splitting of Ti(CH3)2Cl2* into Ti(CH3)Cl2* and CH3* on Al-terminated γ-TiAl(110) was studied in harmonic transition-state theory on r²SCAN+rVV10//rev-vdW-DF2 (remark: the same calculation in rev-vdW-DF2 missed its lab check on barriers; the energy of spin polarization is rev-vdW-DF2's; the slab's lower magnetic state isn't used), where its log10 of the forward rate constant in s⁻¹ at 200 °C equals 5.7, its log10 of the forward rate constant in s⁻¹ at 300 °C equals 7.1, its log10 of the forward rate constant in s⁻¹ at 400 °C equals 8.1 and its common logarithm of the rate constant of the back reaction in s⁻¹ per site, at 300 °C and unit coverages equals 9.9.

Within HISS, N on Si's site near the interface of HfO2/SiO2 on Si0.75Ge0.25(001) strained to Si (Si0.75Ge0.25 side, 2.7 Å from interface 1, i.e. the upper (001) face of Si0.75Ge0.25 meeting SiO2) (remark: one site in one model; shallow levels aren't counted) is found to have a q(EF = E_VBM), Si0.75Ge0.25 of 0.00 e and a favored charge state under n-type-limit conditions, EF = EC of Si0.75Ge0.25 of -1 e.

NH3 adsorbed on silicon (100)-(2×1) with one OH and one H on every dimer, the OH groups lined up on the same side of the row (not dissociated, surface concentration 0.85E14 cm-2) was studied in r²SCAN+rVV10, where its adsorbate net charge from Bader analysis equals 0.06 e and its vacuum energy level shift on adsorption equals -0.14 eV.

Within rev-vdW-DF2//r²SCAN+rVV10, the reaction OH(surface) + 1/2 F2(g) → F(surface) + 1/2 O2(g) + 1/2 H2(g) on hydroxylated monoclinic HfO2(-111), with 2.3 terminal OH and 2.3 bridging OH per nm², after replacing 1.5 OH per nm² by F (A = 1.31 nm² per surface cell) (remark: not checked against measurements) is found to have a ΔEr averaged over coverage from 0 to this value of -0.81 eV.

[10-1](010) slip in orthorhombic HfSi2 (space group Cmcm) (interplanar spacing at the slip plane 1.55 Å, lattice parameters c < a < b) was studied in PBEsol on r²SCAN geometries (remark: not checked against measurements), where its unstable stacking-fault energy, relaxed only along the normal equals 1543 mJ/m².

Within scalar-relativistic LDA, an isolated neutral Br–Nb atom pair (lowest-energy state found, zero impact parameter, as a function of c.m. collision energy) (remark: not checked against measurements) is found to have a minimum approach distance at an energy of 1000 eV of 0.628 Å and a minimum approach distance at an energy of 3000 eV of 0.4522 Å.

Within r²SCAN+rVV10, SiH2Cl2 on a-SiO2 with 2.1 OSiMe3 and 2.1 OH per nm² (not dissociated, surface concentration 0.69E14 cm-2) (remark: distant slab atoms move, so it may depend on the cell's size; one small patch, and a learned potential made the glass; the surface is metastable, as it has a lower form) is found to have a shortest nonbonded distance from Si of the adsorbed species to O of the substrate surface of 3.19 Å, a maximum change in Si–Cl bond length upon adsorption of 0.009 Å and a maximum change in Si–H bond length upon adsorption of -0.004 Å.

A surface O atom (bonded to 2 La, and to Hf of the adsorbate; 0.3 Å below the adsorbate-free surface's top heavy atom) beside the adsorbed product of the step O-H* + Hf(NMe2)4 → O-Hf(NMe2)3* + HNMe2 on hydroxyl-terminated hexagonal La2O3(0001) with a surface OH density of 10.0 nm⁻² (adsorbed at an areal density of 0.83/nm²) was studied in r²SCAN ΔSCF on r²SCAN+rVV10 geometries (remark: its lab check passed, but had no case like this; one of several forms of this termination; the surface is metastable, as it has a lower form; the product may have lower forms; a little less sure, as it converged slowly), where its O 1s XPS binding energy referred to the vacuum level of the surface before adsorption and calibrated to a single measured peak equals 532.33 eV.